Computed values

- K3PaTe4 in Cmmm: r2SCAN+rVV10 shifted to the HSE06 gap long-wavelength index of refraction 2.40, electronic contribution to the dielectric constant 5.74, real refractive index (589 nm) 2.95, long-wavelength birefringence 0.276, optical birefringence at 589 nm 0.720, direct absorption edge (α = 1 μm⁻¹) 1.95 eV
- Rb2Mg2BiSb in P4mm: r2SCAN shifted to the HSE06 gap + spin-orbit coupling long-wavelength index of refraction 2.84, electronic contribution to the dielectric constant 8.05, real refractive index (589 nm) 3.52, long-wavelength birefringence 0.135, optical birefringence at 589 nm 0.229, direct absorption edge (α = 1 μm⁻¹) 1.30 eV
- CsAuSnSe3 in C2/m: r2SCAN+rVV10 shifted to the HSE06 gap long-wavelength index of refraction 2.43, electronic contribution to the dielectric constant 5.90, real refractive index (589 nm) 2.72, long-wavelength birefringence 0.238, optical birefringence at 589 nm 0.505, direct absorption edge (α = 1 μm⁻¹) 1.93 eV
- Cs2TeO3 in P321: r2SCAN+rVV10 shifted to the HSE06 gap long-wavelength index of refraction 1.75, electronic contribution to the dielectric constant 3.07, real refractive index (589 nm) 1.79, long-wavelength birefringence 0.074, optical birefringence at 589 nm 0.084, Abbe number Vd 31
- RbPbCl3 in R-3: r2SCAN+rVV10 shifted to the HSE06 gap long-wavelength index of refraction 1.77, electronic contribution to the dielectric constant 3.13, real refractive index (589 nm) 1.81, long-wavelength birefringence 0.017, optical birefringence at 589 nm 0.020, Abbe number Vd 25
- Pr2USe5 in Pnma: r2SCAN+rVV10 shifted to the HSE06 gap long-wavelength index of refraction 2.88, electronic contribution to the dielectric constant 8.30, real refractive index (589 nm) 3.26, long-wavelength birefringence 0.164, optical birefringence at 589 nm 0.451, direct absorption edge (α = 1 μm⁻¹) 1.48 eV
- Cs3K2InCl6 in C2/m: r2SCAN+rVV10 shifted to the HSE06 gap long-wavelength index of refraction 1.68, electronic contribution to the dielectric constant 2.82, real refractive index (589 nm) 1.71, long-wavelength birefringence 0.003, optical birefringence at 589 nm 0.003, Abbe number Vd 27
- CaAg(SO4)2 in P-1: r2SCAN shifted to the HSE06 gap long-wavelength index of refraction 1.89, electronic contribution to the dielectric constant 3.59, real refractive index (589 nm) 2.53, long-wavelength birefringence 0.461, optical birefringence at 589 nm 1.727, direct absorption edge (α = 1 μm⁻¹) 2.21 eV
- C3H5NO3 in P2_1/c: r2SCAN+rVV10 shifted to the HSE06 gap long-wavelength index of refraction 1.61, electronic contribution to the dielectric constant 2.60, real refractive index (589 nm) 1.63, long-wavelength birefringence 0.178, optical birefringence at 589 nm 0.190, Abbe number Vd 53
- C8H6N6NiZn in C2/c: r2SCAN+rVV10 shifted to the HSE06 gap long-wavelength index of refraction 1.63, electronic contribution to the dielectric constant 2.65, real refractive index (589 nm) 1.65, long-wavelength birefringence 0.176, optical birefringence at 589 nm 0.184, Abbe number Vd 42
- Fe(BC4N4)2·2H2O in I-42d: r2SCAN+rVV10 shifted to the HSE06 gap long-wavelength index of refraction 1.60, electronic contribution to the dielectric constant 2.55, real refractive index (589 nm) 1.62, long-wavelength birefringence 0.047, optical birefringence at 589 nm 0.056, Abbe number Vd 39
- Pb3Al2F12 in P2_1/c: r2SCAN shifted to the HSE06 gap + spin-orbit coupling long-wavelength index of refraction 1.69, electronic contribution to the dielectric constant 2.84, real refractive index (589 nm) 1.71, long-wavelength birefringence 0.013, optical birefringence at 589 nm 0.013, Abbe number Vd 42
- Na4TbY3S8 in R-3m: r2SCAN shifted to the HSE06 gap long-wavelength index of refraction 2.21, electronic contribution to the dielectric constant 4.87, real refractive index (589 nm) 2.31, long-wavelength birefringence 0.107, optical birefringence at 589 nm 0.132, Abbe number Vd 16
- Na3Cr3SnO8 in R-3m: r2SCAN+U shifted to the HSE06 gap long-wavelength index of refraction 1.89, electronic contribution to the dielectric constant 3.57, real refractive index (589 nm) 1.93, long-wavelength birefringence 0.152, optical birefringence at 589 nm 0.166, Abbe number Vd 35
- Li4RhOsO6 in C2: r2SCAN shifted to the HSE06 gap long-wavelength index of refraction 2.30, electronic contribution to the dielectric constant 5.29, real refractive index (589 nm) 2.46, long-wavelength birefringence 0.238, optical birefringence at 589 nm 0.330, direct absorption edge (α = 1 μm⁻¹) 2.79 eV
- FrHgPuSe3 in Cmcm: r2SCAN+rVV10 shifted to the HSE06 gap long-wavelength index of refraction 2.44, electronic contribution to the dielectric constant 5.95, real refractive index (589 nm) 2.81, long-wavelength birefringence 0.230, optical birefringence at 589 nm 0.493, direct absorption edge (α = 1 μm⁻¹) 1.88 eV